Simulation summary

At the r2SCAN+rVV10 level, RbYCdS3 [Cmcm] shows a bulk modulus B0 of 31 GPa.
At the r2SCAN level, ScZr2N3 [P-3m1] shows a magnetic moment of 0.00 μ_B/atom.
At the PBEsol level, Ta3Nb5 [P4/mmm] shows a D_calc of 11.89 g/cc, an E_hull (compound itself excluded from the hull) of 3 meV per atom and a density of states at the Fermi energy of 1.44 per eV per atom.
At the HSE06 level, Al4ZrO8 [C2/m] shows a theoretical band gap of 5.05 eV.
At the r2SCAN+rVV10 level, ScTa2S6 [P-31m] shows a magnetic moment of 0.00 μ_B/atom.
At the r2SCANh level, Ca7PbPd8Te8O48 [P-3] shows a ΔHf of -1.43 eV atom⁻¹.
At the r2SCAN+U level, the (110) surface of johannsenite (CaMnSi2O6) shows a γ_surf of 0.85 J m-2.
According to r2SCAN, Gd2W2O9 [P21/c] has an atomic volume of 12.4 Å3/atom.